With rev-vdW-DF2, we obtain for solid Mo(C9H14N2)(CO)5 (C9H14N2 has SMILES C=CCN1[C-]=[N+](CC=C)CC1) (molecular crystal, space group P21/c, 4 formula units per primitive cell, hypothetical packing copied from the W analogue) (remark: this method missed its lab check on differences between like compounds; probably too high, as the crystal has no thermal expansion or disorder) a ΔS_sub(298 K, 1 bar) of 266 J/(mol K).